Simulation summary

monoclinic HfGeN₂O [No. 9], under biaxial strain of -1.5% in the (001) plane by PBEsol → V/N 16.7 Å³ per atom
monoclinic Sr₂CdGeN [No. 11] by vdW-DF2 → V/N 27.2 Å³ per atom
tetragonal LaMn₁₂ [No. 139] by r²SCAN (remark: doubtful) → electronic density of states near the Fermi level (within about 0.4 eV) 0.923 states/eV per atom, spin polarisation in the vicinity of the Fermi level -21.09 %, largest local magnetic moment (spin contribution) 3.800 μ_B
monoclinic Ag₂ZnSiSeTe₃ [No. 8] by PET-MAD-S 1.6+D3(BJ) (machine-learned potential) → V/N 27.8 Å³ per atom